First-principles data

InBSb2 (R3m) by PET-OMat-S (machine-learned potential) → c44 18.68 GPa, ν_VRH 0.346, Vickers hardness (empirical model) 2.366 GPa, polycrystalline P-wave velocity 3.359 km/s, transverse elastic wave velocity in the polycrystal 1.629 km/s, Debye temperature derived from elastic moduli 184.1 K
IrZn2Cu4 (No. 160) by PET-OMat-S (machine-learned potential) → c44 31.68 GPa, ν_VRH 0.360, polycrystalline P-wave velocity 4.305 km/s, transverse elastic wave velocity in the polycrystal 2.016 km/s, Debye temperature derived from elastic moduli 286.4 K
Sr3Al2O6 (I4/mmm) by rigid-ion Morse (force field) → c44 51.04 GPa, ν_VRH 0.364, polycrystalline P-wave velocity 5.926 km/s, transverse elastic wave velocity in the polycrystal 2.739 km/s, Debye temperature derived from elastic moduli 390.1 K
Hf9Cd3CN2 (P-3m1) by SevenNet-0 (machine-learned potential) → c44 80.96 GPa, ν_VRH 0.338, polycrystalline P-wave velocity 4.090 km/s, transverse elastic wave velocity in the polycrystal 2.026 km/s, Debye temperature derived from elastic moduli 257.2 K
W2Cu5Pt7Pd2 (No. 121) by PET-OMat-S (machine-learned potential) → c44 77.46 GPa, ν_VRH 0.372, polycrystalline P-wave velocity 4.258 km/s, transverse elastic wave velocity in the polycrystal 1.923 km/s, Debye temperature derived from elastic moduli 264.7 K
Sn4GeTe5 (R-3m) by DFT (PBEsol) → c44 52.89 GPa, ν_VRH 0.230, polycrystalline P-wave velocity 3.725 km/s, transverse elastic wave velocity in the polycrystal 2.205 km/s, Debye temperature derived from elastic moduli 234.1 K [experiment: Sn0.8Ge0.2Te (alloy, NaCl type, Fm-3m): Debye temperature = 130 K (powder, effective value for Sn atoms, cubic phase, p-type, Mössbauer recoilless fraction)]
ordered Mg0.25Hg0.75Se0.25Te0.75 (No. 160) by PET-MAD-S 1.6+D3(BJ) (machine-learned potential) → c44 10.38 GPa, ν_VRH 0.373, polycrystalline P-wave velocity 2.914 km/s, transverse elastic wave velocity in the polycrystal 1.313 km/s, Debye temperature derived from elastic moduli 137.9 K
Cd5HgSSe5 (R3) by PET-MAD-S 1.6 (machine-learned potential) → c44 11.94 GPa, ν_VRH 0.367, polycrystalline P-wave velocity 3.434 km/s, transverse elastic wave velocity in the polycrystal 1.573 km/s, Debye temperature derived from elastic moduli 173.0 K
Cd4Zn3S6Se (R3m) by PET-OMat-S+D3(BJ) (machine-learned potential) → c44 17.31 GPa, ν_VRH 0.350, polycrystalline P-wave velocity 4.354 km/s, transverse elastic wave velocity in the polycrystal 2.093 km/s, Debye temperature derived from elastic moduli 246.0 K
NbRu5Al4 (No. 123) by PET-OMat-S (machine-learned potential) → c44 100.8 GPa, ν_VRH 0.286, polycrystalline P-wave velocity 6.339 km/s, transverse elastic wave velocity in the polycrystal 3.470 km/s, Debye temperature derived from elastic moduli 476.4 K
AuCd2SnBi (No. 156) by MACE-MPA-0 (machine-learned potential) → c44 18.38 GPa, ν_VRH 0.424, polycrystalline P-wave velocity 2.395 km/s, transverse elastic wave velocity in the polycrystal 0.869 km/s, Debye temperature derived from elastic moduli 97.42 K
Hf8Mo (No. 139), on the lattice of Ta8Mo by SevenNet-l3i5 (machine-learned potential) → c44 42.24 GPa, ν_VRH 0.440, polycrystalline P-wave velocity 3.816 km/s, transverse elastic wave velocity in the polycrystal 1.252 km/s, Debye temperature derived from elastic moduli 161.8 K